Calculated properties

Hf2TaNb3N6 (space group P3m1), neutral Nb vacancy (site 1 of 3), 48-atom cell, from the pure elements by r2SCAN+SOC (remark: doubtful: it includes the strain energy of another functional's geometry) → ΔEf 2.78 eV
V3Ti5C4 (space group #8), neutral v_Ti (site 4 of 5), vs. pure elements, 36 atoms/cell by r2SCAN → ΔEf 4.66 eV
Ru6GeSi5 (space group #47), neutral V_Ru (14-fold site), vs. pure elements, 24 atoms/cell by BLYP (remark: doubtful: it includes the strain energy of another functional's geometry) → ΔEf 0.78 eV
Al4Y3Ge2 (space group #157), neutral Al_Ge, vs. pure elements, 27 atoms/cell by HSE06 (remark: doubtful: it includes the strain energy of another functional's geometry) → ΔEf 0.74 eV
Tl2Cu2HfSe4 (space group C2/m), neutral Tl vacancy, 27-atom cell, from the pure elements by HSE06 (remark: doubtful: it includes the strain energy of another functional's geometry) → ΔEf 0.85 eV
RuCo2NiAl4 (space group P4/mmm), neutral Ru vacancy, 32-atom cell, from the pure elements by r2SCAN → ΔEf 2.23 eV
ZnAt2 (space group #122), neutral O_i, 30-atom cell, Zn-rich growth conditions by r2SCAN → ΔEf -0.02 eV
H2HgNCl (space group #51), neutral V_N, vs. pure elements, 40 atoms/cell by r2SCAN+D3(BJ) (remark: doubtful: it includes the strain energy of another functional's geometry) → ΔEf 3.08 eV
Ga2ZnY3 (space group #164), neutral V_Y (next to 7 Ga and 1 Zn), vs. pure elements, 36 atoms/cell by MACE-MPA-0 (machine-learned potential) → ΔEf 1.69 eV
Ni5MnSb (space group #123), neutral Sb_Ni (12-fold site), vs. pure elements, 28 atoms/cell by PBEsol → ΔEf 0.89 eV
Zr4CuN2 (space group P21/m), neutral Zr vacancy (3-fold site), 28-atom cell, from the pure elements by SevenNet-0 (machine-learned potential) → ΔEf 2.55 eV
Ga2InZr2 (space group #127), neutral In_Ga, vs. pure elements, 30 atoms/cell by PBEsol → ΔEf 1.16 eV
ZrHf3O8 (space group #25), neutral Zr_i, vs. pure elements, 24 atoms/cell by SevenNet-0+D3(BJ) (machine-learned potential) → ΔEf 5.10 eV
ScHfMo4 (space group F-43m), neutral Hf-on-Sc antisite, 24-atom cell, from the pure elements by PBEsol → ΔEf -0.51 eV
YPd3Al2 (space group P63/mmc), neutral C interstitial, 36-atom cell, from the pure elements by MACE-MPA-0 (machine-learned potential) → ΔEf 1.43 eV
Sn4ZnCo2 (space group #166), neutral Zn_Sn (9-fold site), vs. pure elements, 28 atoms/cell by GAM (remark: doubtful: it includes the strain energy of another functional's geometry) → ΔEf 0.66 eV